Simulation summary

With PBEsol at r2SCAN's lattice, we obtain for the P$_\text{Te}$–Ag$_\text{Cd}$ pair in cadmium telluride (CdTe) (charge -1, C3v symmetry, local vibrational mode: the 2nd highest of 2) an ω$_{harm}$ (64-site cell, 1 k-point) of 256 cm⁻¹.
With DFT (r2SCAN), we obtain for the recoil ejection of HfCl from the surface of rearranged form of bare monoclinic HfO2(001), then modified (O replaced by 2 Cl: 2.8 per nm²) (kick along the outward normal to the group HfCl as a whole, which has 3 Hf-O and 1 Hf-Cl bonds to the surface and whose Hf lies 2.27 Å below the highest atom, 1.06 nm² cell at 0 K) (remark: on a coarse k-mesh that may miss the band edges) a calculated VBM–CBM gap of the slab before the recoil kick of 4.29 eV.
Calculations on a freestanding 2H-phase WSe$_2$ monolayer with one W atom replaced by Mo under 4% in-plane biaxial tension with r2SCAN+rVV10 yield a lowest-energy charge state for a mid-gap Fermi level of 0.00 e.
Calculations on a surface Ta atom (bonded to 10 Ta, and to 2 C and 2 O of the adsorbate; level with the adsorbate-free surface's top heavy atom) beside the adsorbed product of the step Mo(CO)6 → Mo(CO)5* + CO* on adsorbate-free Ta(110) (surface coverage 0.81 nm⁻²) with PBEsol ΔSCF on r2SCAN+rVV10 geometries (remark: its lab check passed, but had no case like this; the product may have lower forms) yield a Ta 4f7/2 core-level binding energy (CLBE, Fermi-level reference, aligned to one measured peak) of 22.30 eV and a ΔBE(Ta 4f7/2) vs. the substrate peak of 0.74 eV.
With r2SCAN with HSE06 band edges, we obtain for the C$_\text{Mg}$ defect in ZnMgO$_2$ (Pmc2$_1$, #26) (chemically ordered alloy) (remark: a charge may not be stable; the host's gap may be too narrow) a (+2/0) charge transition level above the VBM of 3.30 eV and a (+2/0) charge transition level below the CBM of 0.57 eV.
With LAK on r2SCAN geometries, we obtain for an H atom (neighbours Zn at 1.66 Å (which has 3 O), Zn at 1.68 Å (3 O); nearest O at 2.70 and 2.72 Å) at an O vacancy holding two H (charge 0; as two H on metals; the missing O was bonded to 2 Ga and 1 Zn; nearest metals Ga at 1.8 Å, Zn at 2.0 Å, Ga at 2.8 Å, Zn at 3.2 Å and Zn at 3.3 Å) in amorphous Ga-Zn-O with Ga:Zn = 1:5 (remark: such values missed their lab check, which had only other elements; a learned potential made the glass; includes a lasting rearrangement of the glass) a ²H quadrupole coupling constant C_Q of 0.059 MHz and a quadrupolar asymmetry parameter η$_Q$ of 0.49.
Calculations on a C atom (in a molecule with no bond to the surface; bonded to H and 2 C; one of 5 alike) of intact adsorbed PhSH on (101) surface of α-cristobalite SiO$_2$ with a single-silanol density of 4.9 nm⁻² (surface coverage 0.61 nm⁻²) with PBEsol ΔSCF on r2SCAN+rVV10 geometries (remark: not checked against measurements) yield a core-level C 1s binding-energy shift (relative to C bonded to H and 2 C in gaseous PhSH, a mean over 5 such atoms) of -0.13 eV.
With r2SCAN+rVV10, we obtain for a gain peak (mostly the umbrella of CH3 bonded to N) in the infrared difference spectrum (after less before, reacting groups only, field normal to the surface, 20 cm-1 line width) of the step NMe2* → NMe* + CH3* (earlier: NMe2 is adsorbed alone) on adsorbate-free Mo(110) (1.1 nm² per periodic cell) (remark: such values missed their lab check in r2SCAN+rVV10; the product may have lower forms) a harmonic frequency of 1415 cm⁻¹.
Calculations on the Zr$_\text{Ga}$–Zn$_\text{Ga}$ pair in beta-gallium oxide (C2/m, #12) (charge +1, spin 1/2, on the Ga site with 4 O at a mean 1.84 Å and the Ga site with 6 O at a mean 2.00 Å, about C1 symmetry, nucleus: Zn with 4 O at 1.90 to 1.98 Å, part of the defect, 1.98 Å from the atom with the most spin) with PBEsol on HSE06 geometries yield a ⁶⁷Zn electric quadrupole coupling e²qQ/h of 18.6 MHz and a spin-up minus spin-down electron count in the atom's Voronoi cell of 0.013 electrons.
Calculations on AlCl₃ at the Al-terminated (100) surface of RuAl precovered by 2.5 acac per nm² (1.61 nm² cell, acac: acetylacetonate) with rev-vdW-DF2 yield a nearest-neighbour distance from adsorbate Al to surface Al of 3.07 Å, a shortest adsorbate-to-substrate Cl–Al bond distance of 2.38 Å and a longest intra-adsorbate Al-Cl bond length of 2.42 Å.
Calculations on the band of the O-H stretch of weakly hydrogen-bonded OH bonded to two Al and Mo (one mode per cell) at the reacting site before the step O-H* + (O)2MoF4* → (O)3MoF3* + HF (earlier: MoF6 binds at O-H and loses F as HF, then the grafted group loses F as HF to another O-H) on hydroxyl-terminated α-Al$_2$O$_3$(0001) (15.3 μ-OH/nm²) (1.4 nm² per periodic cell) with rev-vdW-DF2 (remark: not checked against measurements) yield an infrared band strength per cell for out-of-plane polarisation of 1.3 km/mol.
With PBE0-D3(BJ) on r2SCAN+rVV10 geometries, we obtain for the reaction Si-O + CH3OH → Si-OCH3 + H-O of one molecule with one Si-O bond in H-containing amorphous SiOCN (11 at.% H, simulated as Si$_{40}$O$_{40}$N$_{18}$C$_{10}$H$_{14}$) (single 1.63 Å bond picked for low TS energy, attacked Si 4-fold coordinated by O, leaving O 2-fold coordinated by Si, bond angle at that O 156°) (remark: the same calculation in r2SCAN+rVV10 missed its lab check on reaction energies; the glass is a bond-switching model) a reaction energy relative to the gas-phase molecule and the pristine glass (negative = exothermic) of -0.83 eV.